Simulation summary

According to DFT (r2SCAN), KTaS2 (space group P6_3/mmc) has a mass that the first step gives off as S of 7.5 %.